First-principles data

- gas-phase reaction Zn(C₂H₅)₂ + HI → Zn(C₂H₅)I + C₂H₆: transition-state theory with Eckart tunneling on CCSD(T)//ωB97X-D3(BJ) (remark: the same calculation in ωB97M-V missed its lab check on rates; its basis overbinds saddles with such heavy atoms, so the barrier is probably too low) log10 of the high-pressure-limit rate constant (cm³ molecule⁻¹ s⁻¹) at 100 °C -15.6, log10 of the high-pressure-limit rate constant (cm³ molecule⁻¹ s⁻¹) at 200 °C -15.1, log10 of the high-pressure-limit rate constant (cm³ molecule⁻¹ s⁻¹) at 300 °C -14.8, log10 of the high-pressure-limit rate constant (cm³ molecule⁻¹ s⁻¹) at 400 °C -14.5
- H_i point defect near the interface of a-HfO₂ on a-InGaZn₄O₇, 1.6 Å into the amorphous InGaZn4O7 from interface 2, bonded to 1 O at charge +1, bonded to 1 Hf + 2 Zn at charge -1: TASK (remark: one site in one model; one charge is only metastable; its depth differs with its charge; the same calculation in HSE06 missed its lab check) thermodynamic transition level ε(+1/-1) relative to the valence band maximum of amorphous InGaZn₄O₇ 2.96 eV
- HfO₂(1̄11) (monoclinic, clean surface), ordered monolayer of the amine C10H6F17N (R-NH2 → RNH2*, R = 1H,1H,2H,2H-perfluorodecyl), 2.29 molecules per nm², 1 per cell: optB88-vdW on rev-vdW-DF2 geometries (remark: not checked against measurements) grafting energy per molecule from the vapour onto the ungrafted surface (favourable when negative) -2.63 eV
- the gas-phase dissociative ionization e⁻ + TaF(OH) → TaF⁺ + OH + 2 e⁻: PBE0-D3(BJ)//ωB97X-D3(BJ) (remark: not checked against measurements; a ground state's spin is unsure) thermodynamic threshold energy at 0 K 13.04 eV
- Si-N bond scission by aqueous HF in SiF₃-NHSiH₃ (a model cluster for Si3N4), 3 further explicit waters, etchant at 1 mol/L, associative path: PBE0-D3(BJ)/SMD//B3LYP-D4 (remark: this method missed its lab check; the change with temperature is unreliable; ωB97M-V's Si-N barriers are far below those from measured etch rates) log10 of the per-bond transition state theory rate in s⁻¹ at 80 °C in 1 M etchant 6.4
- zinc-blende Si₀.₅Ge₀.₅, B–vacancy defect pair (BSi–VSi), an ordered alloy, charge 0, spin 1/2, about Cs symmetry, nucleus: Ge with 3 Si at 2.41 to 2.46 Å, 3.7 Å from the atom with the most spin, mean of 2 alike: PBEsol on HSE06 geometries (remark: rough, as it's sensitive to the k-mesh; the isotropic part lacks core polarization) isotropic hyperfine coupling A_iso of the ⁷³Ge nucleus -31.8 MHz, ⁷³Ge dipolar hyperfine constant T (A∥ = a_iso + 2T) -2.45 MHz
- glassy InGaZnO₄, O atom (bonded to 1 In, 2 Ga and 1 Zn; to 2 Ga and 1 Zn without the defect; 2.32 Å from the defect) at interstitial H (charge -1; as a hydroxyl; nearest metals Zn at 2.3 Å, Zn at 2.5 Å, Ga at 2.6 Å, Zn at 2.6 Å and Ga at 2.7 Å): LAK on r2SCAN geometries (remark: such values missed their lab check; a learned potential made the glass; metals trap two of the electrons, and in HSE06 such forms are almost never as stable as charge +1) electric quadrupole coupling constant C_Q of the O-17 nucleus 2.84 MHz
- amorphous Ga2O3, Ga atom (bonded to 4 O at 1.80 to 1.88 Å), defect-free, quenched sample 3: LAK on r2SCAN geometries (remark: such values missed their lab check; a learned potential made the glass) C_Q (e²qQ/h) of ⁷¹Ga -19.0 MHz
- gas-phase reaction TiCl3(OMe) → TiHCl3 + HCHO: PBE0-D3(BJ) (remark: not checked against measurements; the saddle lies below the separated products) single-step enthalpy barrier at 298 K 270.9 kJ mol⁻¹, Δ‡S (one step, 298 K, 1 bar) 1 J/(mol K)
- isolated neutral N–Al diatomic system, lowest electronic state found, classical scattering by the repulsive part of the potential, by centre-of-mass energy: scalar-relativistic ωB97M-V (remark: not checked against measurements) transport cross section at 100 eV 1.84 Å², transport cross section at 300 eV 0.921 Å², transport cross section at 1000 eV 0.391 Å², transport cross section at 3000 eV 0.146 Å²
- Pb at the Σ5 (210)[001] symmetric tilt grain boundary in fcc Cu, one solute atom per 0.86 nm²: r2SCAN meta-GGA (remark: only its sign was checked against measurements) Rice-Wang change in work of separation per solute atom, solute at its most stable site on either fracture surface (negative if embrittling) -1.50 eV, solute-induced change in work of separation, with the solute at its most stable site on either fracture surface -0.28 J/m^2
- the reaction Ta(NH)F* → Ta(NH)* + F* on N-terminated ε-TaN(10-11): harmonic transition-state theory on rev-vdW-DF2 (remark: this method missed its lab check on barriers) log10 k_f(200 °C) in s⁻¹ 1.8, log10 k_f(300 °C) in s⁻¹ 3.6, log10 k_f(400 °C) in s⁻¹ 4.9, log10 of the reverse reaction rate per site in s⁻¹ at unit coverages and 300 °C 6.8